Within RPBE//rev-vdW-DF2, acac(ads) → CH3CCHC(CH3)O(ads) + O(ads) on CoSi(100) with mixed Co/Si termination (acac: acetylacetonate) (remark: the barrier may be too low, as DFT didn't follow the whole path) is found to have an activation barrier relative to the adsorbed reactant of 1.07 eV.
CH3CH(CH3)OH* → CH3CH(CH3)O* + H* on the Si-terminated C54-TiSi2(111) surface was studied in RPBE//rev-vdW-DF2, where its activation barrier relative to the adsorbed reactant equals 0.55 eV and its E_TS − E(gas-phase reactant) equals 0.61 eV.
Within rev-vdW-DF2, CH3CH2I* → C2H5* + I* on Mo(110) (remark: this method missed its lab check) is found to have an activation barrier relative to the adsorbed reactant of 0.25 eV and an E_TS − E(gas-phase reactant) of -1.16 eV.
decomposition of surface-bound CH3NCH2 to CH3NCH* and H* on Ru/Si-terminated CsCl-type RuSi (110) was studied in RPBE//rev-vdW-DF2, where its activation barrier relative to the adsorbed reactant equals 0.51 eV and its E_TS − E(gas-phase reactant) equals 0.27 eV.
SiClN(CH3)2(a) → SiN(CH3)2(a) + Cl(a) on the Si-terminated (112) face of the tetragonal polymorph of MoSi2 was studied in r2SCAN+rVV10//rev-vdW-DF2 (remark: the same calculation in rev-vdW-DF2 missed its lab check), where its activation barrier relative to the adsorbed reactant equals 0.55 eV.
the reaction Al(CH3)2Cl* → Al(CH3)Cl* + CH3* on Al/Co-terminated CoAl(110) precovered with 1.9 (EtCp) per nm² (in-plane cell area 1.6 nm²) was studied in RPBE//rev-vdW-DF2 (remark: the program warned about an electronic state; it may split as it lands), where its activation barrier relative to the adsorbed reactant equals 0.62 eV.
the reaction CCN* → C2* + N* on Si-terminated NiSi2(111) was studied in rev-vdW-DF2 (remark: this method missed its lab check; the surface itself rearranges; a much lower path may exist), where its activation barrier relative to the adsorbed reactant equals 2.09 eV.
the loss of one H atom from adsorbed AlH3F to the Al/Rh-terminated RhAl(110) surface, leaving AlH2F* and H* was studied in rev-vdW-DF2 (remark: this method missed its lab check), where its activation barrier relative to the adsorbed reactant equals 0.06 eV.
Within RPBE//rev-vdW-DF2, CH3CHC* → CH2CHC* + H* on the Al-terminated RuAl(100) surface is found to have an activation barrier relative to the adsorbed reactant of 1.38 eV.
Within rev-vdW-DF2, the elementary step Ru(PF3)* → Ru* + PF3* over the (0001) facet of ruthenium with phosphorus preadsorbed at 5.9 atoms nm⁻² (in-plane cell area 1.02 nm²) (remark: this method missed its lab check on clean surfaces' barriers; the surface itself rearranges; the barrier may be too low, as DFT didn't follow the whole path) is found to have an activation barrier relative to the adsorbed reactant of 1.43 eV.
the surface reaction N(CH3)2(a) → CH3NCH2(a) + H(a) on the Si termination of TiSi(210) (unit cell axes b < c < a) was studied in RPBE//rev-vdW-DF2, where its activation barrier relative to the adsorbed reactant equals 1.08 eV.
Within RPBE//rev-vdW-DF2, the reaction Mo((CH3)3CN)2(N(CH3)2)2* → Mo(CH3C(CH2)(CH3)N)((CH3)3CN)(N(CH3)2)2* + H* on Si-terminated Mo3Si(110) (remark: the reactant is unbound in this method, so this means little) is found to have an activation barrier relative to the adsorbed reactant of 1.64 eV.
cyclo[CH2CH2CH2CH2CHCH]* → cyclo[CH2CH2CH2CHCHCH]* + H* on N/Ti-terminated TiN(100) was studied in optB88-vdW//rev-vdW-DF2 (remark: the same calculation in rev-vdW-DF2 missed its lab check), where its activation barrier relative to the adsorbed reactant equals 1.30 eV and its E_TS − E(gas-phase reactant) equals 0.50 eV.
SiN* → N* + Si* on Rh(111) was studied in r2SCAN+rVV10//rev-vdW-DF2 (remark: the same calculation in rev-vdW-DF2 missed its lab check; the slab's lower magnetic state isn't used), where its activation barrier relative to the adsorbed reactant equals 0.33 eV.
Within RPBE//rev-vdW-DF2, the loss of one Cl atom from adsorbed AlCl2 to the Al/Ir-terminated IrAl(110) surface, leaving AlCl* and Cl* is found to have an activation barrier relative to the adsorbed reactant of 0.34 eV.
Within rev-vdW-DF2, CH2CH2OH* → CHCH2OH* + H* on Co(0001) (remark: this method missed its lab check) is found to have an activation barrier relative to the adsorbed reactant of 0.41 eV.